## ZnPbSn2P3Sb in P1, +1% biaxial strain in the (100) plane
mBJ results
calculated Eg: 0.40 eV

## ordered Mg0.5Zn0.5O in Cm
DFT-HSE06 results
calculated Eg: 3.60 eV
observed: Mg0.5Zn0.5O (alloy): band gap 4.5 eV (film)

## Mg2GeO4 in Cmc2_1
SCAN+rVV10 results
electron effective mass m*: 0.35 m_e

## BaPtBiO6 in P312, -0.5% uniaxial strain along [11-20]
DFT-r2SCAN results
cell volume per atom: 16.4 Å³ per atom

## Ba2YTaO6 in C2/m
DFT-r2SCAN results
formation energy: -3.52 eV atom⁻¹

## ordered Mg0.5Hg0.25Zn0.25Te0.25Se0.75 in Pmm2
mBEEF results
formation energy: -0.85 eV atom⁻¹

## Pd2AuInSn in P3m1
MACE-MPA-0 (machine-learned potential) results
bulk elastic modulus: 86 GPa

## TiPt in P2_1/m
PBEsol+DMFT results
highest long-lived on-site d-electron moment in the paramagnetic (PM) phase: 0.181 Bohr magnetons
max. instantaneous d moment: 1.615 Bohr magnetons
quasiparticle mass enhancement factor m*/mb: 1.192

## BaSrInAsO6 in F-43m
MS-B86bl results
remark: doubtful: the gap is so narrow that the bands may be inverted
directional harmonic mean hole mass ⟨1/mh*⟩⁻¹: 1.127 m_e

## Fr2CuAgTiSe4 in C222
PET-MAD-S 1.6+D3(BJ) (machine-learned potential) results
remark: without LO-TO splitting
ω_max(Γ): 316 1/cm

## Mn4Pd3Pt in P4/mmm
DFT (LDA) results
remark: not the ground state
net magnetization: 2.20 μB per atom

## ZnSiN2 in I-42d, +1% biaxial strain in the (001) plane
PET-OMAD-S (machine-learned potential) results
cell volume per atom: 10.3 Å³ per atom